At the DFT (PBEsol) level, a neutral V_Sc center (site 2 of 3) in Sc₅YN₆ in P3̄m1, No. 164 (36 atoms per supercell) (remark: doubtful) shows a density of states within about 0.4 eV of the Fermi level of 0.285 states/eV per atom. At the r²SCAN+D3(BJ)-ATM level, VWS₄ in C2/m, No. 12 shows a volume of 18 Å³ per atom. At the DFT (PBEsol) level, the (11-20) surface of GaAl4P2Sb3 in R3m (8.3 Å film) shows a mean distance to the nearest neighbour of 2.495 Å, a distance between the film's outermost nuclei of 7.306 Å and a shortest distance between two atoms of 2.321 Å. According to vdW-DF2, the (10-10) surface of NiCdSn2 in P-3m1 (14.6 Å film) has a density of states within about 0.2 eV of the Fermi level of 0.545 states/eV per atom. At the PET-MAD-S 1.6 (machine-learned potential) level, Sb substituting for Sn in SnSi2Ge3 in P3m1 (1 in 4) shows a substitution energy of 0.3 eV. Measurements on FeI2 (P-3m1) find a formation enthalpy of -24.2 kcal/mol (298 K). At the rev-vdW-DF2 level, CdI2-type ferrous iodide (remark: not the ground state) shows a formation energy of -0.4 eV per atom. According to r²SCAN+D3(BJ), ordered CdSe₀.₂₅Te₀.₇₅(010) in Cm, No. 8 (9.2-Å-thick slab) has an electron affinity of 3.9 eV. At the DFT (PBE) level, a neutral Zr_Si center in CrB-type zirconium monosilicide (28 atoms per supercell) shows a mean outward shift of the defect site's first shell of neighbours of 0.091 Å and a largest shift of a host atom of 0.188 Å. At the revPBE level, a neutral Alᵢ center in ordered In₀.₅Ga₀.₂₅Al₀.₂₅O in P3̄m1, No. 164 (32-atom supercell, elemental reference states) (remark: doubtful: it includes the strain energy of another functional's geometry) shows a formation energy of 2.4 eV. At the DFT (PBE) level, WTa₂Si₆(001) in C222, No. 21 (19.7-Å-thick slab) shows a surface energy of 2.2 J/m². According to DFT (PBEsol), a S_F center in alpha-cesium hydrogen difluoride (1 out of 16) (remark: doubtful) has a largest spin moment on one atom of 0.517 μB. At the PET-MAD-S 1.6+D3(BJ) (machine-learned potential) level, ordered WS₀.₅Se₁.₅ in C2/m, No. 12 shows a formation energy of -0.7 eV per atom. According to PBE+D3(BJ), a sheet of AlCl3 in C2/m (2 layers) has an electron affinity of 2.5 eV. According to r2SCAN meta-GGA, a Cl_N center (next to 2 Hf and 4 Zr) in ordered Hf₀.₂₅Zr₀.₇₅N in Imm2, No. 44 (25% Cl doping) has a lattice constant a of 3.222 Å, a lattice constant b of 11.77 Å, a lattice constant c of 5.685 Å, a mean distance from the doped site to its 6 nearest neighbours of 2.557 Å and a change in volume per atom of 12.81 %. According to GFN1-xTB (tight binding), In₇P₂As₅ in R3m, No. 160 has a bulk modulus of 57 GPa. According to GFN1-xTB (tight binding), Sn₅SiGe₆ in P31m, No. 157 has a shear modulus (Hill average) of 23.64 GPa, a Young's modulus (Hill average) of 63.52 GPa, a highest zone-centre vibration of the computed cell of 342.7 cm⁻¹, an energy of mixing from SiGe and SnGe in the P63mc structure of -24.07 meV/atom, a Poisson's ratio (Hill average) of 0.343 and a Vickers hardness (empirical estimate) of 3.570 GPa. At the vdW-DF-C09 level, hafnium mononitride(101̄0) in P6₃/mmc, No. 194 (5.4-Å-thick slab) (remark: doubtful: it includes the strain energy of another functional's geometry) shows a surface energy of 2.6 J/m². In experiments on bulk Fe3Si (Fm-3m), the band gap is 0 eV (metallic, no gap). According to WC, D03 triiron silicide(110) (7.8-Å-thick slab) has a calculated band gap of 0.0 eV. At the HSE06 hybrid DFT level, a 2D sheet of indium monosulfide shows a calculated band gap of 2.6 eV. At the HSE06 hybrid DFT level, a thin film exposing the (010) face of Zn₂MgO₃ (parent-cubic {110} orientation, with a thickness of about 15 Å) shows an ionization energy of 7.1 eV. As measured, Mg (P63/mmc) has a mean surface energy of 0.79 J/m². According to PET-OMAD-S (machine-learned potential), face-centered cubic magnesium metal(001) (20.3-Å-thick slab) has a surface energy of 0.7 J/m². At the SevenNet-l3i5 (machine-learned potential) level, an In_Cd center in PbCdLi₂ in Fm3̄m, No. 225 (1 out of 8) shows a substitution energy of 0.0 eV. At the DFT (PBE) level, the (11-20) surface of CdZnTe2 in P3m1 (8.8 Å film) shows a calculated band gap of 1.8 eV. According to DFT-LDA, a neutral V_P center in Al₃PAs₂ in I4̄m2, No. 119 (30 atoms per supercell) has a net spin moment of the cell of 1 μB and a largest spin moment on one atom of 0.044 μB. According to PET-MAD-S 1.6 (machine-learned potential), Hf₃CN₂ in Immm, No. 71 (remark: without LO-TO splitting) has a highest zone-center phonon of 598 cm⁻¹. At the revPBE+D3(BJ) level, Ag₃Mg(100) in I4/mmm, No. 139 (10.2-Å-thick slab) shows a density of states within about 0.2 eV of the Fermi level of 0.379 states/eV per atom. At the AM05 level, a Si_C center in ordered Ta₀.₅Nb₀.₅C in R3̄m, No. 166 (1 out of 14) shows a density of states within about 0.4 eV of the Fermi level of 0.338 states/eV per atom. According to PET-MAD-S 1.6 (machine-learned potential), a neutral Al_Cu center in fluorite-type CuAl₂ (supercell of 24 atoms, under aluminum-rich conditions) has a formation energy of 0.3 eV. At the DFT (PBE) level, Si substituting for Ga in CdGa2 in P-3m1 (1 in 18) (remark: doubtful) shows a substitution energy of 0.8 eV. According to optB88-vdW, a neutral V_Ta center in TaWO₄ in P4̄2₁m, No. 113 (24 atoms per supercell) has a density of states within about 0.4 eV of the Fermi level of 0.382 states/eV per atom. According to r2SCAN meta-GGA, NaCdO2 in R-3m (remark: doubtful) has a density of states within about 0.4 eV of the Fermi level of 0.928 states/eV per atom. According to DFT (PBE), B2 ruthenium aluminide(110) in Pm3̄m, No. 221 (8.5-Å-thick slab) has a density of states within about 0.2 eV of the Fermi level of 0.875 states/eV per atom.